DFT results

DD-r2SCAN gives a lithium interstitial (Li_i) in monoclinic hafnium oxide (μ_tot(q = 0) = 1 μB, μ_tot(q = -1) = 0 μB) (remark: one charge is never the lowest (negative U); such values missed their lab check) a lattice relaxation energy in charge state 0, starting from the relaxed structure of charge state -1 of 0.91 eV, a Huang–Rhys factor on the q = 0 potential energy surface, starting from the q = -1 structure of 28, an effective vibrational quantum ħΩ at charge 0 along the generalized coordinate Q between charge states 0 and -1 of 25 meV, a lattice relaxation energy in charge state -1, starting from the relaxed structure of charge state 0 of 0.76 eV, a Huang–Rhys factor on the q = -1 potential energy surface, starting from the q = 0 structure of 21 and an effective vibrational quantum ħΩ at charge -1 along the generalized coordinate Q between charge states 0 and -1 of 27 meV.